Q: What does r2SCAN give for ZrV2C (Cmcm) (+2.4% (010) biaxial strain)?
A: The density of states within about 0.2 eV of the Fermi energy is 0.720 states/eV per atom and the mean biaxial stress (tension positive) is 9.398 GPa.

Q: What does PBEsol+DMFT give for Ca3Cu2O5 (Immm) (remark: doubtful: the run may have ended in a false, metastable or unconverged electronic or spin state)?
A: The largest persistent d-electron local moment in the paramagnet is 0.531 μ_B, the maximum equal-time d-shell moment is 0.862 μ_B and the quasiparticle mass enhancement is 5.226.

Q: What does HSE06+D3 give for Hf3PtSe8 (P1) (-1% (001) biaxial strain)?
A: The average volume per atom is 24.3 Å³/atom.

Q: What does r2SCAN give for FePt2Ga (I4/mmm) (under uniaxial strain of -1% in the [001] direction)?
A: The density of states within about 0.2 eV of the Fermi energy is 0.356 states/eV per atom, the mean Fermi speed is 6.023 10⁵ m/s, the spin polarization near the Fermi level is -43.11 % and the largest local magnetic moment (spin contribution) is 3.112 μ_B.

Task: estimate the PET-OMat-S (machine-learned potential) result for ScInGaNiO6 (R3).
Answer: average volume per atom 11.2 Å³/atom

Q: What does LDA give for PtNb2S6 (C2/m) (remark: doubtful: it includes the strain energy of another functional's geometry)?
A: The formation energy is -1.00 eV per atom.

Task: estimate the WC result for CsCl-type CoSi (Pm-3m).
Answer: density of states within about 0.2 eV of the Fermi energy 0.893 states/eV per atom, mean Fermi speed 2.477 10⁵ m/s, spin polarization near the Fermi level -57.57 % and largest local magnetic moment (spin contribution) 0.516 μ_B

Task: estimate the r2SCAN result for Ru2Ag2Co (R3m).
Answer: net magnetization 0.34 μB per atom

Task: estimate the MACE-MPA-0 (machine-learned potential) result for Cd2MgSbBi (Cmc21).
Answer: bulk elastic modulus 34 GPa

Task: estimate the GFN1-xTB (tight binding) result for Ti3Nb2V2N7 (R3m).
Answer: average volume per atom 8.3 Å³/atom

Task: estimate the SevenNet-l3i5 (machine-learned potential) result for NaRuO3 (R-3c) (remark: not the ground state).
Answer: formation energy -1.14 eV per atom

Task: estimate the PBEsol result for PuIn3 (Pm-3m) (remark: not the ground state; doubtful).
Answer: density of states within about 0.2 eV of the Fermi energy 2.394 states/eV per atom, spin polarization near the Fermi level 78.04 % and largest local magnetic moment (spin contribution) 5.258 μ_B

Q: What does HSE06 give for Ag2CdGeSe3Te (Cm) (-1% uniaxial strain along [100])?
A: The theoretical bandgap energy is 0.78 eV.

Q: What does MS2 give for Y4GaScN6 (C2/m) (remark: doubtful: it includes the strain energy of another functional's geometry)?
A: The formation energy is -1.49 eV per atom.

Q: What does HSE06 give for orthorhombic calcium zirconate (+1.6% (010) biaxial strain)?
A: The longest center-to-vertex distance in the Zr coordination polyhedron is 2.123 angstrom and the out-of-plane strain ε⊥ for the (010) orientation is -0.907 %.

Task: estimate the PBEsol+DMFT result for BaVS3 (barium vanadium sulfide) (Pm-3m) (P = 4 GPa).
Answer: largest persistent d-electron local moment in the paramagnet 0.405 μ_B, maximum equal-time d-shell moment 1.838 μ_B and quasiparticle mass enhancement 1.341